ThNiSi [#109], (100) slab, 8.1 Å thick layer by DFT-PBEsol → work function 3.82 eV
AgCu2PS4 [Pmn21], Pd substituting for Cu, 1 in 8 by HISS → theoretical energy of the lowest unoccupied state relative to the highest occupied state 2.072 eV, M_tot per cell 1 μ_B, largest local magnetic moment (spin contribution) 0.707 μ_B
Cr2Pt9Cu [#123], Ti at the Cr position, 1 out of 8 by DFT-PBEsol → lattice parameter along the a axis 3.860 Å, c 11.55 Å, average distance from the dopant site to its 12 nearest neighbors 2.727 Å, relative variation of the volume per atom 0.306 %
SnGe5 [#20], Ga at the Ge position (site 2 of 4), 1 out of 20 by DFT-HSE06 (remark: doubtful: it includes the strain energy of another functional's geometry) → ΔE_sub 0.21 eV